Compound; Case; Method; Remark; Harmonic normal-mode frequency [cm⁻¹]
H:Si(001)-2×1; "band of the wag of SiH2 bonded to two Si (one mode per cell) at the reacting site before the step H* + H* → H2(g) (with both atoms from the first of two neighbouring top atoms that aren't dimerised (SiH-H and GeH-H); each site atom also has an outer H), simulation cell of 2.4 nm²"; DFT (PBEsol); -; 617
alpha-cristobalite SiO2 (101) surface carrying 4.9 × 10¹⁴ single silanols/cm²; "band of the Si-O stretch of OH bonded to Hf and Si (mixed with the motion of the slab's own bonds; one mode per cell) at the reacting site after the step Hf-O-H* + ZrCl4 → Hf-O-ZrCl3* + HCl (earlier: HfCl4 binds at O-H and loses Cl as HCl, then H2O replaces the grafted group's Cl with OH, releasing HCl (three times)), simulation cell of 1.6 nm²"; DFT (PBEsol); "such values missed their lab check in r2SCAN+rVV10; the product may have lower forms; less sure, as it couples to atoms that were held"; 802